Computed values

Ge(110) capped by a monolayer of H, one on each topmost Ge, etch step (*Ge)(*GeH)GeI2 + I(g) → (*Ge)GeI3 + *GeH• (I• breaking the Ge-Ge chain bond; once the site has reacted with 1 HI), 1.36 nm² cell / r²SCAN+rVV10 (remark: not checked against measurements; other bonds change too; without the halogen atom's spin-orbit coupling) / reaction energy referenced to the separated reactants: -1.67 eV
Ag(111) clean surface, reaction AlMe3 → AlMe2* + Me* (dissociative adsorption), 1.15 nm² cell / transition-state theory on rev-vdW-DF2//r²SCAN+rVV10 (remark: r2SCAN+rVV10 missed its lab check on barriers) / log₁₀ of the rate of crossing the barrier from the gas, per free site, in s⁻¹, at p = 1 Torr and T = 100 °C: -0.7 / log₁₀ of the rate of crossing the barrier from the gas, per free site, in s⁻¹, at p = 1 Torr and T = 200 °C: -0.3 / log₁₀ of the rate of crossing the barrier from the gas, per free site, in s⁻¹, at p = 1 Torr and T = 300 °C: 0.0 / log₁₀ of the rate of crossing the barrier from the gas, per free site, in s⁻¹, at p = 1 Torr and T = 400 °C: 0.2 / common logarithm of the rate constant in s⁻¹ for the adsorbed reactant to cross the barrier at 100 °C: 3.8 / common logarithm of the rate constant in s⁻¹ for the adsorbed reactant to cross the barrier at 200 °C: 5.8
clean Si(100)-p(2×2) (buckled dimers) + 10.2 Cl/nm², one impact of a neutral 15 eV Ar atom, incident along the normal, aimed at a point 0.1 Å from the middle of the widest gap between the top atoms, on a line that passes 0.29 Å from Cl 1.1 Å below the top and 0.60 Å from Si 3.0 Å below the top, slab at 0 K, depths below the host's highest atom, negative above it / r²SCAN molecular dynamics (remark: one trajectory, not a mean) / PE gain (t = 449.6 fs): 6.63 eV / PE gain (t = 491.6 fs): 6.63 eV
Si3N4 on the polar faces of Al0.25Ga0.75N, Si atom (bonded to 3 N at 1.75 to 1.85 Å and 2 Si at 2.28 to 2.48 Å; 1.3 Å from the defect's centre; 4.7 Å into the amorphous Si3N4 from the interface at the N face (000-1) of Al0.25Ga0.75N) at an N vacancy (charge -1; 5.3 Å into the amorphous Si3N4 from the interface at the N face (000-1) of Al0.25Ga0.75N) in a stack / PBEsol ΔSCF on HSE06 geometries (remark: atoms' shifts narrowly missed their lab check; one small model of the interface; the frozen core made Si's shifts 12% too large in test molecules) / Si 2p core-level shift relative to the same atom in the defect-free structure: -1.54 eV / initial-state part of the defect-induced Si 2p BE shift (same atom, with vs. without the defect): -1.11 eV / final-state relaxation contribution to the Si 2p BE shift vs. the same atom with no defect: -0.43 eV
monoclinic HfO2 (space group P2_1/c, monoclinic), Re_Hf / DD-RSH-CAM / nearest-neighbour Re–O distance, charge state -5: 2.08 angstrom / off-center displacement of Re (charge state -5): 0.62 angstrom
cubic Y2O3, Ca_Y–N_O, in its lowest form at each charge / hybrid DFT (HSE06) (remark: the supercell may bias an open shell's anisotropy; not checked against measurements) / formation energy change ΔE_form at the VBM for defect charge -1 and a -1.5% hydrostatic change in cell volume: 90 meV / formation energy change ΔE_form at the VBM for defect charge -1 and a +1.5% hydrostatic change in cell volume: -92 meV / ΔE_f at -2% biaxial strain in the (001) plane, lowest-energy defect orientation, q = -1, E_F = E_VBM: 33 meV / ΔE_f at +2% biaxial strain in the (001) plane, lowest-energy defect orientation, q = -1, E_F = E_VBM: -213 meV / change in defect formation energy at -1% strain under uniaxial stress along [110] for charge state -1, most favorable orientation, Fermi level at the VBM: 6 meV / change in defect formation energy at +1% strain under uniaxial stress along [110] for charge state -1, most favorable orientation, Fermi level at the VBM: -54 meV
a single Sn adatom on Mo(211) / r²SCAN+rVV10 (remark: the slab's magnetism may be an artefact) / distance to the closest Mo atom at the energetically most favorable site: 2.80 angstrom / perpendicular height over the clean surface's highest atom, in the most favorable site: 1.47 angstrom / q_Bader at the most stable adsorption site: -0.31 e / magnitude of the Hirshfeld atomic spin population N↑ − N↓ of the adatom at the minimum-energy site: 0.01 Bohr magnetons
H_i in the interfacial region of SiO2 on Si(111), 0.8 Å into the Si from interface 1, bonded to 2 Si at charge +1, bonded to 1 Si at charge -1 / TASK (remark: one site in one model; its depth differs with its charge; the same calculation in HSE06 missed its lab check) / E_t − E_v (+1/-1), Si: 0.79 eV